Within r2SCAN, BaCuO2 in Cmcm, #63 is found to have a largest site-resolved magnetic moment of 0.57 μ_B, a spontaneous magnetization of 0.00 T and a FM stabilisation energy against the most favourable competing order of -6 meV per magnetic atom.
Within r2SCAN, the (01-18) surface of Ir3Al4 in R-3m is found to have a specific surface energy of 1.93 J/m².
Within r²SCAN+rVV10, Cs4SrBr6 in R-3c, #167 is found to have a formation enthalpy of -2.16 eV atom⁻¹.
Within HSE06, silicocarnotite-type Ca3Y2Si3O12 is found to have a calculated minimum direct energy gap of 6.50 eV.